Calculated properties

With r²SCAN+rVV10, we obtain for the etch step Cl2(g) → 2 Cl (each on 1 Ta) (Cl2 breaking its Cl-Cl bond) on bare TaC(100) (1.29 nm² cell) (remark: not checked against measurements) a reaction energy (from the separated reactants to the product) of -5.33 eV.

With r²SCAN+rVV10, we obtain for the etch step (*Ge)2Si(OH)2 + H2O(g) → (*Ge)Si(OH)3 + *GeH (H2O breaking the Si-Ge back bond; once the site has reacted with 1 H2O) on dimerized Si0.5Ge0.5(100)-(2×1) with all dimer atoms singly capped by hydrogen (Si site, starting coordination 2 O (1.64, 1.65 Å) + 2 Ge (2.38, 2.39 Å), rupture of the 2.38 Å bond, lateral cell area 1.22 nm²) (remark: one random arrangement of the alloy) a length of the new Si-O bond in the product of 1.64 Å and a length of the new Ge-H bond in the product of 1.54 Å.

Calculations on gaseous RhCp(N2)⁻ (doublet, anion of: (cyclopentadienyl)(dinitrogen)rhodium) with ωB97X-D3(BJ) yield a shortest Rh-C distance (center to ligand) of 2.286 Å, a longest Rh-C distance (center to ligand) of 2.411 Å, a Rh-N distance (center to ligand) of 1.869 Å and a Cp-Rh-N angle of 152 degrees.

With transition-state theory on optB88-vdW//r²SCAN+rVV10, we obtain for the reaction [C2F3O2]* + HfCl4 → Cl* + [C2F3O2]HfCl3* at a full inhibitor layer of CF3COOH (bound by CF3COOH → C2O2F3* + ½ H2; 6.3 per nm²), less one molecule per cell, on bare Ru(0001) (1.57 nm² cell, gas at 10 Pa) (remark: not checked against measurements; from a constrained structure, not a true saddle; the top may be a constrained point on the way into the layer; with estimated vibrations) a log10 of the net rate per site in s⁻¹, ignoring competing reactions (150 °C) of -9.8, a log10 of the net rate per site in s⁻¹, ignoring competing reactions (250 °C) of -8.0 and a log10 of the net rate per site in s⁻¹, ignoring competing reactions (350 °C) of -7.1.

Calculations on the reaction [C4H9S]* + Hf(NMe2)4 → NMe2* + [C4H9S]Hf(NMe2)3 (Hf(NMe2)4 = tetrakis(dimethylamido)hafnium) at a full inhibitor layer of butanethiol (bound by BuSH + OH* → C4H9S* + H2O; 3.3 per nm²), less one molecule per cell, on amorphous HfO2 with 6.7 OH per nm² (1.19 nm² cell) with r²SCAN+rVV10 (remark: not checked against measurements; one patch of a glass that a learned potential made; other bonds change too) yield a reaction energy (from the separated reactants to the separated products) of 0.43 eV.

Calculations on the Hg_Al defect in corundum (Al2O3) (lowest formation energy configuration for each q) with HSE06 hybrid DFT (remark: not checked against measurements) yield a lowest principal value of the elastic dipole (positive if it expands the crystal) (charge -1, Fermi level at the valence band top) of 12.1 eV, a middle principal value of the elastic dipole (positive if it expands the crystal) (charge -1, Fermi level at the valence band top) of 29.0 eV and a highest principal value of the elastic dipole (positive if it expands the crystal) (charge -1, Fermi level at the valence band top) of 29.0 eV.

Calculations on Fe migration by the vacancy mechanism in Mo [Im-3m] (on Mo's site, paired with a vacancy of Mo) with optB86b-vdW on r²SCAN geometries (remark: the same calculation in r2SCAN missed its lab check on differences between solutes) yield an activation energy of diffusion with equilibrium vacancies of 3.88 eV and an activation energy of diffusion at a fixed vacancy concentration of 0.98 eV.

With HSE06 on r²SCAN geometries, we obtain for a Ga atom (bonded to 6 O; 3.91 Å from the defect) at an O vacancy holding one H (charge -1; as H on metal; the missing O was bonded to 1 In and 3 Ga; nearest metals In at 2.0 Å, Ga at 2.1 Å, Ga at 2.2 Å, Ga at 2.4 Å and Ga at 3.2 Å) in amorphous In-Ga-O with In:Ga = 1:2 (remark: such values missed their lab check; a learned potential made the glass; metals trap two of the electrons, and in HSE06 such forms are almost never as stable as charge +1) a quadrupole coupling C_Q of ⁷¹Ga of 29.1 MHz.

Calculations on a shorted capacitor of tetragonal (P4mm) PbTiO3 (001) between Pt(001) electrodes (17 cation planes thick, ending in PbO, fcc Pt strained to fit the film, abrupt single-domain model, with Sr in place of all the outermost cations at its top interface) with RPBE on r²SCAN+rVV10 geometries (remark: not checked against measurements; carriers spilled into the film in r2SCAN+rVV10, so barriers and fields reflect a pinned band edge, not the interface; such voltages were far off in lab checks, mostly with the wrong sign) yield a built-in voltage (top electron barrier minus bottom, at zero displacement field) of -0.44 V.

With HSE06 ΔSCF on r²SCAN geometries, we obtain for interstitial O next to interstitial O in β-Ga2O3 [C2/m] (charge +2, on the O site with 3 Ga at 1.84 to 1.94 Å, atom: O with 2 O at 1.42 to 1.44 Å, part of the defect) (remark: such values missed their lab check) a core-level O 1s binding-energy shift (relative to the mean over O's sites in the perfect crystal) of 5.94 eV.

With HSE06-D3(BJ)//r²SCAN+rVV10, we obtain for the reaction La* + F* + SiCl4(g) → LaCl* + SiFCl3(g) at a top La atom (originally bonded to 9 F) on LaF3 surface with (0001) orientation (1.33 nm² supercell) (remark: not checked against measurements) a reaction energy of the ligand's uptake of -0.73 eV.

With ωB97X-D3(BJ), we obtain for the TiBr4 + SiCl4 → TiBr3Cl + SiBrCl3 TS (ligand exchange, gas phase) (singlet-state reaction) a Si-Br distance (forming bond) of 2.46 Å and a Si-Br Mayer bond order (forming bond) of 0.70.

Calculations on gaseous PbBr2 (name: lead dibromide) with binary-encounter-Bethe (BEB) theory on Hartree-Fock orbitals with an ωB97M-V threshold (remark: not checked against measurements; too low, as an outer core shell is left out) yield a total electron-impact ionization cross section at 70 eV of 12.3 Å², a total electron-impact ionization cross section at 100 eV of 11.3 Å², a total electron-impact ionization cross section at 200 eV of 8.21 Å², a total electron-impact ionization cross section at 500 eV of 4.50 Å² and a total electron-impact ionization cross section at 1000 eV of 2.65 Å².

Calculations on an O atom (bonded to 3 In and 1 Zn; 3.56 Å from the defect) (the higher in coupling of 2 such) at interstitial H (charge -1; as H on metal; nearest metals In at 1.7 Å, Ga at 1.9 Å, Ga at 2.9 Å, In at 3.4 Å and In at 3.5 Å) in amorphous InGaZnO4 with r2SCAN meta-GGA (remark: such values missed their lab check; a learned potential made the glass; usually not the lowest form at this charge) yield a quadrupole coupling C_Q of ¹⁷O of 3.08 MHz and a field-gradient asymmetry η of 0.60.

Calculations on a Si atom (bonded to 2 O at 1.62 to 1.66 Å and 2 Si at 2.38 to 2.50 Å; 0.5 Å into the Si from the interface) in a stack of Si4O5N2 on (001) silicon with HSE06 ΔSCF (remark: atoms' shifts narrowly missed their lab check; one small model of the interface; the frozen core made Si's shifts 12% too large in test molecules) yield a core-level Si 2p binding-energy shift (relative to the mean line inside the Si) of 2.22 eV.

Calculations on the F_Ge defect in ordered Ge0.25Si0.75 [P-4m2] (ordered alloy) with DD-RSH-CAM (remark: this method missed its lab check) yield a transition level above valence band (+1/0) of 0.27 eV, a transition level below conduction band (+1/0) of 0.62 eV, a transition level above valence band (0/-1) of 0.75 eV and a transition level below conduction band (0/-1) of 0.14 eV.

Calculations on the reaction EtCpH* → (EtCp)* + H* on Ni/Si-terminated NiSi(111) (EtCpH: 1-ethylcyclopentadiene) with harmonic transition-state theory on RPBE//rev-vdW-DF2 yield a log10 of the forward rate constant in s⁻¹ (200 °C) of 8.2, a log10 of the forward rate constant in s⁻¹ (300 °C) of 9.1, a log10 of the forward rate constant in s⁻¹ (400 °C) of 9.8, a log10 of the backward rate constant in s⁻¹ (300 °C, per site at unit coverages) of 3.8 and a log10 of the reaction probability per collision from the gas (300 °C) of -5.8.

Calculations on TaNi3 [P21/m] (r2SCAN structure, axes a < b < c) with r²SCAN with spin–orbit coupling yield a mean Fermi velocity of 3.05 ×10⁵ m/s.

Calculations on the isolated neutral Hf–W diatomic system (Φ = V/VC, with VC the bare-nucleus Coulomb repulsion, lowest electronic state found) with scalar-relativistic r²SCAN (remark: not checked against measurements) yield a screening function (0.9 Å apart) of 0.00510 and a screening function (1 Å apart) of 0.00333.

With PBEsol ΔSCF on r²SCAN+rVV10 geometries, we obtain for a Si atom (in Cl5Si2; bonded to 2 Cl and Si, and to Si of the surface) of the adsorbed product of the step Si-H* + Si2Cl6 → Si-Si(SiCl3)Cl2* + HCl (SiCl3 = trichlorosilyl) on (2×1)-reconstructed Si(100) surface with each dimer atom capped by one H (adsorbate coverage of 0.85 per nm²) (remark: not checked against measurements; the product may have lower forms) a core-level Si 2p3/2 binding-energy shift (relative to Si bonded to 3 Cl and Si in gaseous Si2Cl6) of -2.84 eV.

With PBEsol on r²SCAN geometries, we obtain for an extra cobalt atom in porous organosilicate glass (SiCOH) with a 2:3 methyl-to-Si ratio (charge: +1, configurational average over supercells) (remark: not checked against measurements; the glass is a bond-switching model; a saddle is unconfirmed; a lower path may be missing) a barrier to migrate 10 Å from its lowest site of 0.80 eV.

With harmonic transition-state theory on r²SCAN+rVV10//rev-vdW-DF2, we obtain for the surface reaction COH(ads) → OH(ads) + C(ads) on Si-terminated PtSi(011) (lattice constants b < a < c) (remark: the same calculation in rev-vdW-DF2 missed its lab check on barriers) a log10 of the backward rate constant in s⁻¹ (300 °C, per site at unit coverages) of -8.7.

Calculations on an O atom (bonded to 3 In and 1 Zn; to 2 In and 1 Zn without the defect; 3.49 Å from the defect) at interstitial H (charge +1; as a hydroxyl; nearest metals In at 2.6 Å, In at 2.6 Å, In at 2.7 Å, In at 2.8 Å and In at 2.8 Å) in amorphous In-Zn-O with In:Zn = 1:1 with r2SCAN meta-GGA (remark: not checked against measurements; a learned potential made the glass; includes a lasting rearrangement of the glass; without the cell's charged background, about 0.2 eV higher per unit of positive charge; with the core hole its sign may differ) yield an initial-state O 1s binding-energy shift (relative to its element's mean in the defect-free film) of 0.00 eV and an initial-state O 1s binding-energy shift (relative to the same atom without the defect) of 0.17 eV.

Calculations on the etch step *Zr + *OH + HCl(g) → *Zr-Cl + H2O(g) (HCl turning OH into H2O) on hydroxyl-terminated monoclinic-phase ZrO2(-111) carrying 4.5 bridging OH groups per nm² (1.33 nm² supercell) with r²SCAN+rVV10 (remark: not checked against measurements; no saddle was found) yield an activation barrier (from the start of the path) of 0.00 eV and an overall barrier (largest rise from any state to a later one, desorption included) of 1.27 eV.

Calculations on the Σ61 (650)[001] symmetric tilt grain boundary in fcc Cu with r2SCAN meta-GGA (remark: this method missed its lab check; a lower structure may exist; may depend on the cell's size) yield a grain boundary energy of 0.507 J/m² and an excess volume per area of 0.11 Å.

With RPBE on rescaled PBEsol geometries, we obtain for the (557) facet of Rh [Fm-3m] (vicinal to (111), no surface reconstruction) (remark: not checked against measurements) a work function of 4.8 eV. Measurements on Rh (Fm-3m) find a work function of 4.98 eV (thermionic).

Calculations on aqueous-phase silicon–nitrogen bond hydrolysis assisted by H3PO4 in silicon nitride modeled as the Si(NH2)2(OH)-N(SiH3)2 cluster (associative attack at 1 molar etchant, with 3 more water molecules included explicitly) with ωB97M-V/SMD//B3LYP-D4 (remark: this method missed its lab check) yield a Gibbs energy of the third intermediate relative to the separated reactants (adduct, 25 °C) of -47.7 kJ/mol, a Gibbs energy of the fourth intermediate relative to the separated reactants (adduct, 25 °C) of -55.2 kJ/mol, a Gibbs energy of the fifth transition state relative to the separated reactants (Si-O breaks, 25 °C) of -22.5 kJ/mol, a Gibbs energy of the fifth intermediate relative to the separated reactants (adduct, 25 °C) of -48.1 kJ/mol, a Gibbs energy of the sixth transition state relative to the separated reactants (Si-O forms, 25 °C) of -13.8 kJ/mol and a Gibbs energy of the sixth intermediate relative to the separated reactants (adduct, 25 °C) of -25.6 kJ/mol.

With LAK ΔSCF on r²SCAN geometries, we obtain for the metal atom (of those within 4 Å) whose 1s level changes most at interstitial H (charge +1) in amorphous 4:1:1 indium-gallium-zinc oxide (remark: not checked against measurements; a learned potential made the glass; some sites aren't minima in HSE06; some sites include a lasting rearrangement of the glass) a scatter (1σ) of the core-level In 3d binding-energy shift (over 13 sites where that is In) of 0.28 eV.

With HSE06 hybrid DFT, we obtain for the polar Pca2₁ phase of ZrO2 with 9.38 cat.% Be and compensating vacancies on 4.69% of O sites (no applied stress, one SQS realization with cell contents Zr29Be3O61) (remark: not checked against measurements; a more distorted form of the stress-free polar phase is lower) a lattice constant a of 5.244 Å, a lattice constant b of 5.067 Å and a lattice constant c of 5.082 Å.

With r²SCAN+rVV10, we obtain for the reaction Si-O + H2O → Si-OH + H-O of one molecule with one Si-O bond in a-SiO2 with a low mass density (breaking one 1.63 Å bond picked so that both TS and product lie low in energy, where the target Si has 4 bonds to O and the outgoing O has 2 to Si meeting at 160°) (remark: the glass is a bond-switching model) a zero-point correction to the energy of the molecule beside the bond before it reacts (relative to the free gas and the empty glass) of 0.11 eV, a zero-point correction to the transition-state energy (relative to the free gas and the empty glass) of 0.00 eV and a zero-point correction to the reaction energy (from the free gas and the empty glass) of 0.11 eV.

With LC-ωPBE-D3(BJ)/SMD//B3LYP-D4, we obtain for the oxidation of the Ge–Si bond in the SiGe cluster model Ge(SiH3)3-SiH3 by H2O2 in aqueous solution (with 3 more explicit water molecules and 1 mol dm⁻³ etchant, oxidation in more than one step, not the most favourable route found) (remark: this method missed its lab check; ωB97M-V's barriers for Ge and SiGe are far above those from measured etch rates) a Gibbs energy barrier at 25 °C (largest rise from the reactants or any minimum reached first) of 144.9 kJ/mol.

Calculations on polar orthorhombic ZrO2 (space group Pca2_1) with 12.5% of the cations replaced by La and 6.25% of the anions replaced by F (fully relaxed, one Zr28La4O60F4 SQS, uniform shift-across (SA) switching path through Pbcm, O passing through the cation planes) with r²SCAN+rVV10 yield a mean travel of the anions relative to the cations of 0.775 Å and an effective charge of an anion over its travel of -1.90 e.